* gaseous S(OtBu)2, name: bis(tert-butoxo)sulfur: ωB97X-D3(BJ) Hirshfeld charge on the S atom 0.13 e, Hirshfeld charge on each tert-butoxo ligand -0.07 e